Formula, System, Method, Remark, Result
"Al2O3(0001) (α phase, hydroxylated, terminal OH: 5.1 nm⁻², bridging OH: 5.1 nm⁻²)", surface O atom (bonded to 3 Al; 2.4 Å below the surface's top heavy atom; one of 14 alike), PBEsol ΔSCF on r2SCAN+rVV10 geometries, -, "core-level O 1s binding energy (from the vacuum level, calibrated to one measured line) 536.27 eV; core-level O 1s binding-energy shift (relative to the substrate's own line) -0.24 eV"
gaseous hydroxytrimethylsilane (SiMe3(OH)), "O atom (bonded to H and Si), isolated molecule", PBEsol ΔSCF on r2SCAN+rVV10 geometries, -, "core-level O 1s binding energy (from the vacuum level, calibrated to one measured line) 538.14 eV; core-level O 1s binding-energy shift (relative to O bonded to 2 H in gaseous H2O) -1.76 eV"
Mo(110)-(2×1) with 0.5 ML of O in threefold hollow sites, "surface O atom (bonded to 3 Mo, and to Si of the adsorbate; 0.3 Å above the adsorbate-free surface's top heavy atom) beside reacted SiMe3(OMe) (split into C3H9Si (on O) and CH3O (on Mo)), coverage 0.89 per nm²", RPBE ΔSCF on r2SCAN+rVV10 geometries, "its lab check passed, but had no case like this; other products may be lower", "core-level O 1s binding energy (from the Fermi level, calibrated to one measured line) 531.45 eV"
hydroxyl-covered monoclinic HfO2(-111) with OH densities of 2.3 nm⁻² (terminal) and 2.3 nm⁻² (bridging), "surface O atom (bonded to 2 Hf, and to Hf of the adsorbate; 0.6 Å below the adsorbate-free surface's top heavy atom) beside the adsorbed product of the step (O)2HfCl2* + H2O → (O)2HfCl(OH)* + HCl (earlier: HfCl4 binds at O-H and loses Cl as HCl, then the grafted group loses Cl as HCl to another O-H), coverage 0.76 per nm²", HSE06 ΔSCF on r2SCAN+rVV10 geometries, "its lab check passed, but had no case like this; the product may have lower forms", "core-level O 1s binding energy (from the vacuum level of the adsorbate-free surface, calibrated to one measured line) 535.68 eV; core-level O 1s binding-energy shift (relative to the substrate's own line) 0.49 eV"
gaseous pentamethoxotantalum (Ta(OMe)5), "O atom (bonded to C and Ta; one of 5 alike), isolated molecule", RPBE ΔSCF on r2SCAN+rVV10 geometries, "its lab check passed, but lacked some of these elements", "core-level O 1s binding energy (from the vacuum level, calibrated to one measured line) 536.87 eV; core-level O 1s binding-energy shift (relative to O bonded to 2 H in gaseous H2O) -3.03 eV"
bare Si(100) in the p(2×2) buckled-dimer reconstruction, "O atom (in C5O5W; bonded to C; O-C 1.15 Å; one of 3 alike) of reacted W(CO)6 (split into C5O5W (on Si) and CO (on Si)), coverage 0.85 per nm²", HSE06 ΔSCF on r2SCAN+rVV10 geometries, "its lab check passed, but had no case like this; other products may be lower", "core-level O 1s binding energy (from the vacuum level of the adsorbate-free surface, calibrated to one measured line) 538.27 eV"
m-HfO2(001) between two TaN(001) contacts, O atom (bonded to 2 Hf at 1.93 to 2.15 Å and 1 Ta at 2.11 Å; 2.0 Å into the monoclinic HfO2(001) from the electrode's outer plane) in a stack, PBEsol ΔSCF on r2SCAN geometries, "atoms' shifts narrowly missed their lab check; one small model of the interface; the stack has a lower, rebuilt form; the oxide's binding energies are probably too high", "core-level O 1s binding energy (from the Fermi level, calibrated to one measured line) 531.42 eV"
α-cristobalite SiO2(101) surface with 4.9 single silanol groups per nm², "surface O atom (bonded to Si, and to Hf of the adsorbate; 0.4 Å below the adsorbate-free surface's top heavy atom) beside the adsorbed product of the step O-Hf(NEt2)3* → O-Hf(NEt2)(NEtCHMe)* + HNEt2 (earlier: Hf(NEt2)4 binds at O-H and loses NEt2 as HNEt2), coverage 0.61 per nm²", PBEsol ΔSCF on r2SCAN+rVV10 geometries, "its lab check passed, but had no case like this; the product may have lower forms", "core-level O 1s binding energy (from the vacuum level of the adsorbate-free surface, calibrated to one measured line) 536.26 eV; core-level O 1s binding-energy shift (relative to the substrate's own line) -1.68 eV"
adsorbate-free Ru (0001) facet, "O atom (in CH2O; bonded to C, and to 2 Ru of the surface) of the adsorbed product of the step OMe* → H2C=O* + H* (earlier: OMe is adsorbed alone), coverage 0.99 per nm²", RPBE ΔSCF on r2SCAN+rVV10 geometries, the product may have lower forms, "core-level O 1s binding energy (from the Fermi level, calibrated to one measured line) 530.70 eV"
clean GaN(10-10) surface, "O atom (in C2H5O; bonded to C, and to Ga of the surface) of reacted EtOH (split into C2H5O (on Ga) and H (on N)), coverage 1.01 per nm²", PBEsol ΔSCF on r2SCAN+rVV10 geometries, "its lab check passed, but had no case like this; other products may be lower", "core-level O 1s binding energy (from the vacuum level of the adsorbate-free surface, calibrated to one measured line) 535.54 eV"
clean m-ZrO2(-111), "surface O atom (bonded to 3 Zr, and to Mo of the adsorbate; 1.2 Å below the adsorbate-free surface's top heavy atom) beside the adsorbed product of the step MoO2Cl2 → MoO2Cl* + Cl*, coverage 0.75 per nm²", r2SCAN ΔSCF on r2SCAN+rVV10 geometries, "its lab check passed, but had no case like this; the product may have lower forms", "core-level O 1s binding energy (from the vacuum level of the adsorbate-free surface, calibrated to one measured line) 535.27 eV; core-level O 1s binding-energy shift (relative to the substrate's own line) 0.12 eV; initial-state part of the O 1s shift (relative to the substrate's own line) 0.08 eV; final-state (screening) part of the O 1s shift (relative to the substrate's own line) 0.04 eV"
hydroxylated wurtzite ZnO(0001) with a bridging OH density of 5.6 × 10¹⁴ cm⁻², "surface O atom (bonded to H and 2 Zn; 0.2 Å above the adsorbate-free surface's top heavy atom) beside the adsorbed product of the step O-GaEt2* + H2O → O-GaEt(OH)* + C2H6 (earlier: GaEt3 binds at O-H and loses Et as C2H6), coverage 0.92 per nm²", r2SCAN ΔSCF on r2SCAN+rVV10 geometries, "its lab check passed, but had no case like this; the slab has an unscreened polarization field; the slab's own field lowers the top's lines by roughly 0.2 eV against the substrate's; the product may have lower forms", "core-level O 1s binding energy (from the vacuum level of the adsorbate-free surface, calibrated to one measured line) 534.52 eV; core-level O 1s binding-energy shift (relative to the substrate's own line) 1.24 eV; initial-state part of the O 1s shift (relative to the substrate's own line) 0.20 eV"